Task: estimate the RPBE//r²SCAN+rVV10 result for the etch step (*Si)2(*SiCl)SiCl + HCl(g) → (*Si)2SiCl2 + *SiHCl (HCl breaking the Si-Si dimer bond; doped with P; P in place of a subsurface Si, two bonds from the site) on chlorine-passivated Si(100)-2×1 surface with one chlorine atom on each dimer atom (simulation box with 1.18 nm² in-plane area) (remark: not checked against measurements; a state is metallic, and so sensitive to the k-mesh).
Answer: binding energy of the reactant to the surface (negative if bound) 0.04 eV

Task: estimate the r²SCAN+rVV10 result for the etch step (*O)3SiF + CH3F(g) → (*O)2SiF2 + *OCH3 (CH3F breaking the Si-O back bond) on α-cristobalite SiO2(101) at a single-silanol coverage of 4.9 groups/nm² (simulation box with 1.63 nm² in-plane area) (remark: not checked against measurements).
Answer: binding energy of the reactant to the surface (negative if bound) -0.46 eV and energy change on forming the product from the separated reactants 0.13 eV